Simulation summary

Within PBEsol+U, MnZnF4 (Pnc2) (remark: not the ground state; doubtful: it includes the strain energy of another functional's geometry) is found to have a total-energy difference E − E_P-1 of -0.09 meV/atom.